hybrid DFT (HSE06) predicts that a (100) slab of Ta<sub>7</sub>Mo [#139] (thickness t = 6.9 Å) has a calculated band gap of 0.0 eV.

DFT-PBEsol predicts that a (010) slab of Mg<sub>2</sub>Pb<sub>2</sub>Se<sub>3</sub>Te [#1] (thickness t = 8.3 Å) has a calculated band gap of 1.3 eV.

HISS gives a (10-10) slab of CuAuO<sub>2</sub> [#194] (thickness t = 5.2 Å) a calculated band gap of 0.0 eV.

hybrid DFT (HSE06) predicts that BaLaNiRuO<sub>6</sub> [#82] has a calculated band gap of 2.2 eV.

r2SCAN+SOC gives Cd<sub>4</sub>HgSeTe<sub>4</sub> [#8] a calculated band gap of 0.4 eV.

PBEsol+DMFT predicts that Fe<sub>4</sub>PtNi [#47] has a calculated band gap of 0.0 eV.

r2SCAN+rVV10 predicts that ScGeSbTe4 [Cm] has a calculated band gap of 0.5 eV.

HSEsol predicts that a (110) slab of Ra<sub>2</sub>LaOsO<sub>6</sub> [#225] (thickness t = 6.1 Å) (remark: not the ground state) has a calculated band gap of 1.3 eV.